Calculated properties

LAK + Boltzmann transport with a constant mean free path predicts that CaIrSn2 (Cmcm) (r2SCAN structure, axes a < c < b) (remark: the same calculation in r2SCAN missed its lab check) has a 295 K ordinary Hall coeff. (low field, B along a, − for electrons, + for holes) of 0.718 ×10⁻¹⁰ m³/C, an ordinary RH at 295 K (H ∥ b, low-field limit, negative if electron-like) of 7.75 ×10⁻¹⁰ m³/C, a low-field ordinary Hall coefficient RH at 295 K for B ∥ c of 2.35 ×10⁻¹⁰ m³/C and an ordinary ⟨RH⟩ (295 K, B → 0, orientation average) of 3.60 ×10⁻¹⁰ m³/C.
harmonic transition-state theory on optB88-vdW//rev-vdW-DF2 predicts that the reaction Zr(N(CH3)2)2* → Zr(N(CH3)2)* + N(CH3)2* on Si-terminated ZrSi2(021) (axes c < a < b) (remark: the same calculation in rev-vdW-DF2 missed its lab check on barriers) has a lg(k_fwd/s⁻¹) at 200 °C of 3.9, a lg(k_fwd/s⁻¹) at 300 °C of 5.6, a lg(k_fwd/s⁻¹) at 400 °C of 6.7 and a log10 kb (s⁻¹ per site, unit coverages) at 300 °C of 2.2.
CCSD(T)//ωB97X-D3(BJ) predicts that the gas-phase dissociative electron attachment e⁻ + MnO3 → MnO2 + O⁻ (remark: not checked against measurements; some of this molecule's thresholds have a large triples correction; spin-contaminated) has a 0 K thermochemical threshold energy of 2.73 eV.
RPBE predicts that self-diffusion along the symmetric tilt grain boundary of hcp Ru (boundary plane (11-23), tilt axis [1-100]) (remark: the same calculation in r2SCAN missed its lab check) has an Em of the Ru vacancy along [1-100] of 0.93 eV, an Em of the Ru vacancy along [11-2-2] of 1.02 eV, an activation energy for Ru self-interstitial migration along [1-100] of 0.66 eV and an activation energy for Ru self-interstitial migration along [11-2-2] of 0.66 eV.